DFT results

According to DFT (LDA), triclinic Si₃GeC₂O₂S₂ [P1] (remark: doubtful) has a hole mass (harmonic mean over directions) of 2.463 m_e.
At the PBE+D4 level, tetragonal Rb₄SrMgZn₂F₁₂ [I4/mmm] (remark: doubtful) shows a hole mass (harmonic mean over directions) of 1.423 m_e.
At the DFT (PBE) level, CaCu2O2 [I41/amd] shows a hole mass (harmonic mean over directions) of 0.636 m_e.
According to LDA+SOC, In2Te5 [I4/m] has a hole mass (harmonic mean over directions) of 0.298 m_e.
At the DFT (r2SCAN) level, Mg4ZnO5 [C2/m] shows a hole mass (harmonic mean over directions) of 1.249 m_e.
At the SCAN level, La3AgGeS7 [P63] shows a hole mass (harmonic mean over directions) of 1.113 m_e.
At the DFT (r2SCAN) level, WMoSe4 [Pmma] shows a hole mass (harmonic mean over directions) of 0.841 m_e.
At the DFT (PBE) level, tetragonal Na₂TaNbO₆ [P4/m] (remark: doubtful) shows a hole mass (harmonic mean over directions) of 1.651 m_e.
According to DFT (PBEsol), SnGeSi6O16 [C2/m] has a hole mass (harmonic mean over directions) of 1.289 m_e and an energy of mixing from SnSi3O8 and GeSi3O8 in the C2/m structure of 10.45 meV/atom.
According to DFT (LDA), triclinic HfSn₂GeO₈ [P-1] has a hole mass (harmonic mean over directions) of 1.534 m_e and an energy of mixing from HfSn3O8 and HfGe3O8 in the C2/m structure of 15.43 meV/atom.
According to DFT (PBEsol), Cd4Te2SeS [P-42m] has a hole mass (harmonic mean over directions) of 0.139 m_e, a shear modulus (Hill average) of 15.06 GPa, a Young's modulus (Hill average) of 40.96 GPa, a highest zone-centre vibration of the computed cell of 244.6 cm⁻¹, an energy of mixing from Cd4Se3S and Cd4Te3S in the P-43m structure of 7.626 meV/atom and a Poisson's ratio (Hill average) of 0.360.
According to PBEsol+D3, InGaS2 [P-3m1] has a hole mass (harmonic mean over directions) of 0.343 m_e.
According to DFT (PBE), trigonal Te₂MoO₉ [P-3m1] (remark: doubtful: the gap is so narrow that the bands may be inverted) has a hole mass (harmonic mean over directions) of 1.281 m_e.
At the r²SCAN+D3(BJ) level, rhombohedral PbHgSe₂ [R3m] shows a hole mass (harmonic mean over directions) of 1.050 m_e.
At the DFT (PBEsol) level, trigonal Cs₃SrPb₂Cl₉ [P-3m1] shows a hole mass (harmonic mean over directions) of 0.542 m_e and a highest zone-centre vibration of the computed cell of 267.7 cm⁻¹.
At the DFT (PBEsol) level, monoclinic CdHgGa₂Al₂Te₈ [C2] shows a hole mass (harmonic mean over directions) of 0.227 m_e and an energy of mixing from HgGaAlTe4 and CdGaAlTe4 in the I-4 structure of -0.030 meV/atom.
At the DFT (LDA) level, an ultrathin sheet of δ-GaSe [P6₃mc] (1 layer) shows a hole mass (harmonic mean over directions) of 2.917 m_e.
At the PBE+D3(BJ) level, Cu2AlBSe4 [I-4] shows a hole mass (harmonic mean over directions) of 0.413 m_e.
At the DFT (PBE) level, trigonal BaPb₂Ti₃O₉ [P3m1] (remark: doubtful) shows a hole mass (harmonic mean over directions) of 1.651 m_e.
At the r²SCAN+D3(BJ) level, an ultrathin sheet of monoclinic BiSbSeTe₂ [P2₁/m] (2 layers) shows a hole mass (harmonic mean over directions) of 0.424 m_e.
At the DFT (PBE) level, HfGeN2O [Cc] (remark: doubtful) shows a hole mass (harmonic mean over directions) of 2.811 m_e.
At the DFT (PBE) level, rhombohedral ordered In₀.₅Al₁.₅O₃ [R3] shows a hole mass (harmonic mean over directions) of 2.250 m_e.
At the DFT (PBEsol) level, triclinic La₃Y₃TaNbO₁₄ [P1] shows a hole mass (harmonic mean over directions) of 1.883 m_e and an energy of mixing from La3Y3Ta2O14 and La3Y3Nb2O14 in the Pm structure of 0.045 meV/atom.
At the DFT (r2SCAN) level, monoclinic TiSiN₂O [Cc] (remark: doubtful) shows a hole mass (harmonic mean over directions) of 2.435 m_e.
According to GLLB-SC, rhombohedral Mg₆P₃Br₂Cl [R32] has a hole mass (harmonic mean over directions) of 0.788 m_e.
At the DFT (PBE) level, Rb2SnBr3I3 [Fmm2] (remark: doubtful: the gap is so narrow that the bands may be inverted) shows a hole mass (harmonic mean over directions) of 0.665 m_e.
At the DFT (PBEsol) level, monoclinic Pb₄SeSTe₂ [P2/m] shows a hole mass (harmonic mean over directions) of 0.102 m_e and an energy of mixing from Pb2SeTe and Pb2STe in the R-3m structure of 2.600 meV/atom.
At the DFT (r2SCAN) level, monoclinic In₂Ga₂AlP₅ [Cm] shows a hole mass (harmonic mean over directions) of 0.258 m_e.
At the rSCAN level, Hf2TiS6 [C2/m] shows a hole mass (harmonic mean over directions) of 0.687 m_e.
According to DFT (PBEsol), tetragonal Mg₂HfSiAs₄ [I-4] has a hole mass (harmonic mean over directions) of 1.367 m_e, a shear modulus (Hill average) of 14.55 GPa, a Young's modulus (Hill average) of 40.38 GPa, a highest zone-centre vibration of the computed cell of 370.4 cm⁻¹, an energy of mixing from MgSiAs2 and MgHfAs2 in the I-42d structure of 34.45 meV/atom and a Poisson's ratio (Hill average) of 0.387.
According to revTPSS, rhombohedral PbSnSTe [R3m] (remark: doubtful: the gap is so narrow that the bands may be inverted) has a hole mass (harmonic mean over directions) of 0.200 m_e.
According to DFT (LDA), cubic LiCaH₃ [Pm-3m] has a hole mass (harmonic mean over directions) of 0.226 m_e and a highest zone-centre vibration of the computed cell of 1414 cm⁻¹.